Simulation summary

a-InGaZnO4, O atom (neighbours Ga at 1.84 Å (which has 4 O), Ga at 1.93 Å (4 O), Zn at 2.11 Å (5 O), In at 2.39 Å (4 O); 2.43 Å from the defect) at an O vacancy holding one H (charge +1; as H on metal; the missing O was bonded to 3 In and 1 Ga; nearest metals In at 1.9 Å, In at 2.1 Å, Ga at 2.4 Å, In at 2.4 Å and Ga at 3.3 Å) by LAK on r2SCAN geometries (remark: such values missed their lab check; a learned potential made the glass; includes a lasting rearrangement of the glass) => ¹⁷O QCC (C_Q) -3.20 MHz, electric field gradient asymmetry parameter 0.41